Calculated properties

Cu (space group Fm$\bar{3}$m), atomic B_ads on the (100) face, B at the step of the unreconstructed (9 $\bar{1}$ 1) vicinal (step line [011], 11.4 Å terraces, 7.6 Å of step per B), neighbours 2 edge Cu, 2 terrace Cu and 1 subsurface Cu; r2SCAN+rVV10 on rescaled PBEsol geometries (remark: not checked against measurements); ΔE vs. lowest-energy terrace site: 0.09 eV
added bromine atom in amorphous Ti$_{42}$Si$_8$N$_{50}$, mean of per-cell values, not corrected for tunneling; PBEsol + harmonic transition-state theory on rescaled r2SCAN geometries and vibrations (remark: not checked against measurements; the glass itself settled at a site, which makes this unsure; a most stable site has a host atom moved to another place, and a lower one may have been missed; an unconverged hop may be higher; leaves out a cell with no converged saddle; for H in metallic glasses such barriers are mostly above the measured ones; a learned potential made the glass; may be off by several orders of magnitude); lg(D/(m²·s⁻¹)) at 25 °C: -82.5; lg(D/(m²·s⁻¹)) at 100 °C: -67.4; lg(D/(m²·s⁻¹)) at 400 °C: -40.5
amorphous Ga-Zn oxide (Ga:Zn = 2:1), O atom (bonded to 3 Ga; to 2 Ga and 2 Zn without the defect; 1.74 Å from the defect) at an O vacancy (charge +2; the missing O was bonded to 3 Ga; nearest metals Ga at 2.0 Å, Ga at 2.5 Å, Ga at 3.1 Å, Ga at 3.5 Å and Ga at 3.5 Å); HSE06 on r2SCAN geometries (remark: such values missed their lab check; a learned potential made the glass); C_Q(¹⁷O): 5.36 MHz
tetragonal (P42/nmc) Hf0.5Zr0.5O2 with La on 9.38% of the cation sites and P on 9.38% of the cation sites, stress-free, one quasi-random Hf13Zr13La3P3O64 cell; LDA (remark: the same calculation in r2SCAN+rVV10 missed its lab check; the tetragonal cell is distorted, and is tetragonal only on average); relative energy with respect to the monoclinic phase: -147.0 meV per formula unit